* CaBiS2Br (C2/m): LDA theoretical energy gap 1.80 eV